DFT results

With GGA-PBEsol, we obtain for K on the Rb site in cubic Rb2LiInF6 in Fm-3m (1 in 8) a theoretical widest gap near the Fermi level of 5.505 eV and a theoretical gap between filled and empty levels of 5.505 eV.
With GGA-PBEsol, we obtain for a neutral Ga interstitial in triclinic Ba2GaAsO in P-1 (30-atom cell) a theoretical widest gap near the Fermi level of 0.212 eV and a theoretical gap between filled and empty levels of 0.000 eV.
With r²SCAN0, we obtain for Se substituting for O (next to 4 Y) in Y6MoO12 in R-3 (1 in 36) a theoretical widest gap near the Fermi level of 3.308 eV and a theoretical gap between filled and empty levels of 3.308 eV.
With HSE, we obtain for MgHfN2 in I41/amd a theoretical widest gap near the Fermi level of 1.802 eV and a theoretical gap between filled and empty levels of 1.802 eV.